Computed values

We ran WC on the (100) surface plane of As2BaLi2 in I4/mmm (thickness t = 13.5 Å) and found that its ionization potential is 2.8 eV. When Fe substituting for Pd in a sheet of PdGeS3 (1 in 4) is calculated with HSE03 (remark: doubtful), the ionization potential is 5.7 eV. We ran DFT-r2SCAN on the (010) surface plane of Hg2Te3Zn in Cc (thickness t = 20.3 Å) and found that its ionization potential is 5.1 eV. When the (100) surface plane of Ge2Sn in I-4m2 (6.3 Å slab, dangling bonds saturated with H) is calculated with HSE12+SOC (remark: doubtful: this k-mesh is coarse for a metal), the ionization potential is 4.9 eV. We ran DFT-PBEsol on the Se_Cl defect in a sheet of AlCl6In (1/24 substitution) (remark: doubtful) and found that its ionization potential is 7.3 eV. When the (100) surface plane of FInO3Se in P2_1/m (thickness t = 8.4 Å) is calculated with DFT-r2SCAN, the ionization potential is 8.0 eV. We ran DFT-r2SCAN on the (100) surface of Be3ZnO4 in I-42m (10.0 Å film) and found that its ionization potential is 7.0 eV. When the (11-20) surface plane of CdHg3Te4 in R3m (thickness t = 4.6 Å) is calculated with DFT-PBEsol, the ionization potential is 5.1 eV. When the (11-20) surface plane of AtBaBiSr in R3m (thickness t = 10.0 Å) is calculated with rMS-RPBEl, the ionization potential is 3.3 eV. We ran DFT-HSE06 on the (010) surface plane of AlN6Sc2Y3 in C2/m (thickness t = 4.9 Å) and found that its ionization potential is 3.0 eV. We ran DFT-HSE06 on the (010) surface plane of As2In5Sb3 in Cm (thickness t = 9.0 Å) and found that its ionization potential is 5.1 eV. We ran DFT-r2SCAN on the (110) surface plane of Cl6Cs2Mn in Fm-3m (thickness t = 7.2 Å) and found that its ionization potential is 7.1 eV. When the (010) surface plane of Cd2Mg2S5Zn in Cm (thickness t = 6.0 Å) is calculated with DFT-PBEsol, the ionization potential is 6.1 eV. We ran HISS on the (010) surface plane of CuHgInTe3 in Cm (thickness t = 11.1 Å) and found that its ionization potential is 5.5 eV. When the (010) surface plane of GaNbO4 in Pnc2 (thickness t = 9.3 Å) is calculated with DFT-HSE06, the ionization potential is 9.9 eV. We ran DFT-PBEsol on the (110) surface of CdZnS2 in I-42d (4.0 Å film) and found that its ionization potential is 6.1 eV. We ran DFT-r2SCAN on the (11-20) surface plane of GaIn2NSb2 in P3m1 (thickness t = 8.2 Å) and found that its ionization potential is 4.8 eV. When the (010) surface plane of BiOsSe in P2_1/c (thickness t = 12.8 Å) is calculated with rev-vdW-DF2, the ionization potential is 4.7 eV. When a 2D sheet of S4SnZr is calculated with optPBE-vdW, the ionization potential is 6.8 eV. We ran DFT-PBEsol on the (11-20) surface plane of BiBr6HgRb in P312 (thickness t = 14.6 Å) and found that its ionization potential is 6.9 eV. When the (001) surface plane of S2SnSr in P2_1/m (thickness t = 11.8 Å) is calculated with vdW-DF2, the ionization potential is 3.4 eV. When the (11-20) surface plane of CdS3Zn2 in R3m (thickness t = 5.8 Å) is calculated with HISS, the ionization potential is 7.1 eV. We ran DFT-PBEsol on the (010) surface plane of Pb2SSe2Sn in Imm2 (thickness t = 12.0 Å) and found that its ionization potential is 4.2 eV. We ran DFT-HSE06 on the (001) surface of RbO4I in I41/a (12.9 Å film) and found that its ionization potential is 9.0 eV. We ran r2SCAN+D4 on the (001) surface of Sr3SiO in Pnma (14.1 Å film) and found that its ionization potential is 1.8 eV. We ran DFT-r2SCAN on a 2D sheet of BiHO6Se2 (remark: doubtful) and found that its ionization potential is 6.3 eV. When the (010) surface plane of CaF4H2 in Fddd (thickness t = 5.0 Å) is calculated with DFT-HSE06, the ionization potential is 10.6 eV. We ran DFT-r2SCAN on the (001) surface plane of O3OsSr in C2/m (thickness t = 8.2 Å) and found that its ionization potential is 4.2 eV. We ran DFT-HSE06 on the (11-20) surface plane of FrLuSe2 in R-3m (thickness t = 6.2 Å) and found that its ionization potential is 4.2 eV. We ran r2SCAN+rVV10 on the (010) surface plane of F6Mn2Sr in C2/m (thickness t = 4.1 Å) (remark: not the ground state) and found that its ionization potential is 5.3 eV. When a sheet of In2Te5(II) in C2/c (2 layers) is calculated with HSE06+D3(BJ), the ionization potential is 5.5 eV. We ran DFT-PBEsol on the (010) surface of Rb2AgNbS4 in Fddd (6.8 Å film) and found that its ionization potential is 4.8 eV.